DFT-HSE06 gives the NbZnGa (100) surface (P4/nmm) (9.2 Å thick film) (remark: doubtful: it includes the strain energy of another functional's geometry) a γ_surf of 2.07 J m⁻².